Simulation summary

| Compound | Symmetry | Theory | Atomic volume [Å³ per atom] |
|---|---|---|---|
| SrBi$_2$HfO$_6$ | R3, No. 146 | MACE-MPA-0+D3(BJ) (machine-learned potential) | 15.7 |